Simulation summary

| compound | symmetry | method | result |
|---|---|---|---|
| Ba₃InB₉O₁₈ | P6₃/m | r²SCAN+rVV10 | bulk modulus 69 GPa |
| CaZrO₂ | P6₃/mmc | PBE | net magnetic moment 0.00 μB per atom |
| LiVO₃ | C2/m | r²SCAN+rVV10 | volume 13.2 Å³ per atom |
| MnCrO₂(OH)₂ | Fdd2 | r²SCAN+U | volume 8.1 Å³ per atom |